First-principles data

Formula & Symmetry & Theory & Clamped-ion dielectric permittivity ε(∞) & min ω$_{opt}$(Γ) [1/cm] & ω$_{max}$(Γ) with LO–TO splitting [1/cm] \\
\hline
ordered PbHf$_{0.75}$Ti$_{0.25}$O$_{3}$ & Pm & r2SCANh & 5.28 & 31 & 802 \\
K$_{2}$TiO$_{3}$ (potassium metatitanate) & Cmcm & HSE & 2.96 & 46 & 876 \\